* In2Ag4B2PSe7 in #1, intermediate pair: PET-OMAD-S (machine-learned potential) pair interaction energy (negative = attractive) 0.113 eV
* W9Mo2Si16 in P1, far pair: PET-OMAD-S (machine-learned potential) pair interaction energy (negative = attractive) -0.293 eV